First-principles data

crystal  symmetry  theory  DOS effective mass m_d* of the conduction band [mₑ]  effective density of states in the conduction band at 300 K [cm^-3]  energy distance from the lowest conduction band to the next [eV]  m_h [mₑ]  hole DOS effective mass [mₑ]  effective density of states for holes at T = 300 K [cm^-3]
Li2SiF6  #136  DFT (r2SCAN)  0.67  1.4e+19  1.63  4.3  4.0  2e+20
Ba6Sc2Ga4O15  P2/c  DFT (r2SCAN)  0.58  1.1e+19  0.06  6.0  5.2  3e+20
C12H11Br2HgN3O2  #2  r2SCAN+rVV10  4.2  2.1e+20  0.02  26  11  9.8e+20
ZnSbBO5  #15  DFT (r2SCAN)  0.40  6.3e+18  2.44  2.3  2.4  9.5e+19